With r2SCAN+rVV10 shifted to the HSE06 gap, we obtain for Rb3K3PbBr8 [R-3m] a static refractive index n(0) of 1.69, an electronic dielectric constant of 2.86, a real part of the complex refractive index at 589 nm of 1.73, a birefringence in the long-wavelength limit of 0.001, a Δn(589 nm) of 0.001 and an Abbe number Vd of 25. With r2SCAN+rVV10 shifted to the HSE06 gap, we obtain for Cu1 Mg1 Rb1 Se2 [Cmme, No. 67] a static refractive index n(0) of 2.12, an electronic dielectric constant of 4.51, a real part of the complex refractive index at 589 nm of 2.22, a birefringence in the long-wavelength limit of 0.028, a Δn(589 nm) of 0.037 and an Abbe number Vd of 16. With r2SCAN+rVV10 shifted to the HSE06 gap, we obtain for C24H20Br2O6 [P-1, No. 2] a static refractive index n(0) of 1.86, an electronic dielectric constant of 3.47, a real part of the complex refractive index at 589 nm of 1.98, a birefringence in the long-wavelength limit of 0.370, a Δn(589 nm) of 0.472 and a direct optical absorption onset E_onset at 1 μm⁻¹ of 2.73 eV. Calculations on Ag1 Cs1 H2 [I-42d, No. 122] with r2SCAN shifted to the HSE06 gap yield a static refractive index n(0) of 2.13, an electronic dielectric constant of 4.54, a real part of the complex refractive index at 589 nm of 2.25, a birefringence in the long-wavelength limit of 0.001, a Δn(589 nm) of 0.001 and an Abbe number Vd of 13. With r2SCAN+rVV10 shifted to the HSE06 gap, we obtain for Ba2 Mn1 Pu1 S5 [Cmc2_1, No. 36] a static refractive index n(0) of 2.52, an electronic dielectric constant of 6.35, a real part of the complex refractive index at 589 nm of 2.45, a birefringence in the long-wavelength limit of 0.248, a Δn(589 nm) of 0.423 and a direct optical absorption onset E_onset at 1 μm⁻¹ of 1.31 eV. Calculations on Cl1 N3 Sr1 [P2_1/m, No. 11] with r2SCAN shifted to the HSE06 gap yield a static refractive index n(0) of 1.86, an electronic dielectric constant of 3.45, a real part of the complex refractive index at 589 nm of 1.90, a birefringence in the long-wavelength limit of 0.577, a Δn(589 nm) of 0.633 and an Abbe number Vd of 31. With r2SCAN shifted to the HSE06 gap, we obtain for Be2 F6 Na1 Tl1 [C2/c, No. 15] a static refractive index n(0) of 1.53, an electronic dielectric constant of 2.34, a real part of the complex refractive index at 589 nm of 1.54, a birefringence in the long-wavelength limit of 0.013, a Δn(589 nm) of 0.014 and an Abbe number Vd of 49. With r2SCAN shifted to the HSE06 gap, we obtain for Cu1 F6 Li2 Na1 [R3, No. 146] a static refractive index n(0) of 1.53, an electronic dielectric constant of 2.35, a real part of the complex refractive index at 589 nm of 1.57, a birefringence in the long-wavelength limit of 0.004, a Δn(589 nm) of 0.004 and an Abbe number Vd of 22. With r2SCAN shifted to the HSE06 gap, we obtain for K2ZnCr2O8·2H2O [C2/c] a static refractive index n(0) of 1.88, an electronic dielectric constant of 3.55, a real part of the complex refractive index at 589 nm of 1.95, a birefringence in the long-wavelength limit of 0.072, a Δn(589 nm) of 0.082 and an Abbe number Vd of 19. With r2SCAN shifted to the HSE06 gap, we obtain for Er2 O7 Si2 [P2_1/c, No. 14] a static refractive index n(0) of 1.71, an electronic dielectric constant of 2.94, a real part of the complex refractive index at 589 nm of 1.73, a birefringence in the long-wavelength limit of 0.046, a Δn(589 nm) of 0.047 and an Abbe number Vd of 67. Calculations on Al1 O4 V1 [P-1, No. 2] with r2SCAN shifted to the HSE06 gap yield a static refractive index n(0) of 1.98, an electronic dielectric constant of 3.92, a real part of the complex refractive index at 589 nm of 2.04, a birefringence in the long-wavelength limit of 0.081, a Δn(589 nm) of 0.088 and an Abbe number Vd of 25. With r2SCAN+rVV10 shifted to the HSE06 gap, we obtain for F3 Ge1 In1 [P2_1, No. 4] a static refractive index n(0) of 1.99, an electronic dielectric constant of 3.95, a real part of the complex refractive index at 589 nm of 2.10, a birefringence in the long-wavelength limit of 0.255, a Δn(589 nm) of 0.356 and an Abbe number Vd of 11. With r2SCAN+rVV10 shifted to the HSE06 gap, we obtain for C8H10Mn3N8O10 [P21/c] a static refractive index n(0) of 1.73, an electronic dielectric constant of 3.00, a real part of the complex refractive index at 589 nm of 1.77, a birefringence in the long-wavelength limit of 0.305, a Δn(589 nm) of 0.335 and an Abbe number Vd of 24. Calculations on Al1 Cl5 Pb1 [C2/c, No. 15] with r2SCAN+rVV10 shifted to the HSE06 gap yield a static refractive index n(0) of 1.78, an electronic dielectric constant of 3.18, a real part of the complex refractive index at 589 nm of 1.83, a birefringence in the long-wavelength limit of 0.112, a Δn(589 nm) of 0.138 and an Abbe number Vd of 22. With r2SCAN+rVV10 shifted to the HSE06 gap, we obtain for C28H24N2S2 [P-1, No. 2] a static refractive index n(0) of 1.93, an electronic dielectric constant of 3.71, a real part of the complex refractive index at 589 nm of 2.07, a birefringence in the long-wavelength limit of 0.420, a Δn(589 nm) of 0.664 and a direct optical absorption onset E_onset at 1 μm⁻¹ of 2.93 eV. With r2SCAN shifted to the HSE06 gap, we obtain for CaCu2O4 [Pbcm] a static refractive index n(0) of 2.55, an electronic dielectric constant of 6.52, a real part of the complex refractive index at 589 nm of 3.01, a birefringence in the long-wavelength limit of 0.712, a Δn(589 nm) of 1.133 and a direct optical absorption onset E_onset at 1 μm⁻¹ of 2.23 eV. With r2SCAN+rVV10 shifted to the HSE06 gap, we obtain for Dy1 I3 [C2/m, No. 12] a static refractive index n(0) of 2.09, an electronic dielectric constant of 4.37, a real part of the complex refractive index at 589 nm of 2.18, a birefringence in the long-wavelength limit of 0.034, a Δn(589 nm) of 0.047 and an Abbe number Vd of 16. Calculations on C1 Cu1 O5 Sr2 [I4/m, No. 87] with r2SCAN shifted to the HSE06 gap yield a static refractive index n(0) of 1.94, an electronic dielectric constant of 3.78, a real part of the complex refractive index at 589 nm of 2.05, a birefringence in the long-wavelength limit of 0.269, a Δn(589 nm) of 0.395 and an Abbe number Vd of 9.4. Calculations on Y2MnSe4 [Fd-3m] with r2SCAN+rVV10 shifted to the HSE06 gap yield a static refractive index n(0) of 2.48, an electronic dielectric constant of 6.16, a real part of the complex refractive index at 589 nm of 2.70, a direct optical absorption onset E_onset at 1 μm⁻¹ of 2.95 eV, a calculated excess of the optical onset over the energy gap of 0.93 eV and a direct optical absorption onset E_onset at 10 μm⁻¹ of 3.33 eV. With r2SCAN+rVV10 shifted to the HSE06 gap, we obtain for Ba1 Bi1 Se3 [P2_12_12_1, No. 19] a static refractive index n(0) of 3.22, an electronic dielectric constant of 10.4, a real part of the complex refractive index at 589 nm of 3.76, a birefringence in the long-wavelength limit of 0.530, a Δn(589 nm) of 0.974 and a direct optical absorption onset E_onset at 1 μm⁻¹ of 1.63 eV. Calculations on Bi1 Br2 O2 Y1 [P4mm, No. 99] with r2SCAN+rVV10 shifted to the HSE06 gap yield a static refractive index n(0) of 2.24, an electronic dielectric constant of 5.00, a real part of the complex refractive index at 589 nm of 2.31, a birefringence in the long-wavelength limit of 0.127, a Δn(589 nm) of 0.142 and an Abbe number Vd of 22. With r2SCAN shifted to the HSE06 gap, we obtain for CsNa(ClO3)2 [C2/c] a static refractive index n(0) of 1.55, an electronic dielectric constant of 2.41, a real part of the complex refractive index at 589 nm of 1.57, a birefringence in the long-wavelength limit of 0.153, a Δn(589 nm) of 0.161 and an Abbe number Vd of 56. Calculations on Ca1 Mg1 O7 Si2 Sr1 [P2_1, No. 4] with r2SCAN shifted to the HSE06 gap yield a static refractive index n(0) of 1.63, an electronic dielectric constant of 2.66, a real part of the complex refractive index at 589 nm of 1.65, a birefringence in the long-wavelength limit of 0.012, a Δn(589 nm) of 0.012 and an Abbe number Vd of 66. With r2SCAN+rVV10 shifted to the HSE06 gap, we obtain for F1 Hg1 Rb1 [P4/nmm, No. 129] a static refractive index n(0) of 2.47, an electronic dielectric constant of 6.10, a real part of the complex refractive index at 589 nm of 3.17, a birefringence in the long-wavelength limit of 0.625, a Δn(589 nm) of 1.437 and a direct optical absorption onset E_onset at 1 μm⁻¹ of 1.94 eV. With r2SCAN+rVV10 shifted to the HSE06 gap, we obtain for vacancy-ordered double perovskite Cs2TiCl6 a static refractive index n(0) of 1.87, an electronic dielectric constant of 3.48, a real part of the complex refractive index at 589 nm of 1.94, an Abbe number Vd of 15, a direct optical absorption onset E_onset at 1 μm⁻¹ of 3.73 eV and a calculated excess of the optical onset over the energy gap of 0.15 eV. Calculations on B2 Nb1 O6 Sr1 [P-1, No. 2] with r2SCAN shifted to the HSE06 gap yield a static refractive index n(0) of 1.83, an electronic dielectric constant of 3.37, a real part of the complex refractive index at 589 nm of 2.04, a birefringence in the long-wavelength limit of 0.141, a Δn(589 nm) of 0.462 and a direct optical absorption onset E_onset at 1 μm⁻¹ of 2.07 eV. Calculations on BaYAuTe3 [P21/m] with r2SCAN+rVV10 shifted to the HSE06 gap yield a static refractive index n(0) of 2.92, an electronic dielectric constant of 8.50, a real part of the complex refractive index at 589 nm of 3.36, a birefringence in the long-wavelength limit of 0.116, a Δn(589 nm) of 0.158 and a direct optical absorption onset E_onset at 1 μm⁻¹ of 1.49 eV. With r2SCAN+rVV10 shifted to the HSE06 gap, we obtain for AgCmSe2 [P-42_1m, No. 113] a static refractive index n(0) of 2.82, an electronic dielectric constant of 7.96, a real part of the complex refractive index at 589 nm of 3.20, a birefringence in the long-wavelength limit of 0.070, a Δn(589 nm) of 0.022 and a direct optical absorption onset E_onset at 1 μm⁻¹ of 2.24 eV. With r2SCAN+rVV10 shifted to the HSE06 gap, we obtain for C16H12AgClN2O4S [P-1] a static refractive index n(0) of 1.83, an electronic dielectric constant of 3.35, a real part of the complex refractive index at 589 nm of 1.89, a birefringence in the long-wavelength limit of 0.239, a Δn(589 nm) of 0.283 and an Abbe number Vd of 20. With r2SCAN shifted to the HSE06 gap, we obtain for Gd1 Np1 O6 Ra2 [Fm-3m, No. 225] a static refractive index n(0) of 2.00, an electronic dielectric constant of 3.98, a real part of the complex refractive index at 589 nm of 2.03, an Abbe number Vd of 36, a direct optical absorption onset E_onset at 1 μm⁻¹ of 3.52 eV and a calculated excess of the optical onset over the energy gap of 0.45 eV. With r2SCAN shifted to the HSE06 gap, we obtain for Ag1 B1 S2 [I-42d, No. 122] a static refractive index n(0) of 2.60, an electronic dielectric constant of 6.74, a real part of the complex refractive index at 589 nm of 2.73, a birefringence in the long-wavelength limit of 0.097, a Δn(589 nm) of 0.106 and an Abbe number Vd of 17. With r2SCAN shifted to the HSE06 gap, we obtain for C1 F1 La1 N2 [Cmcm, No. 63] a static refractive index n(0) of 2.01, an electronic dielectric constant of 4.02, a real part of the complex refractive index at 589 nm of 2.05, a birefringence in the long-wavelength limit of 0.423, a Δn(589 nm) of 0.470 and an Abbe number Vd of 29.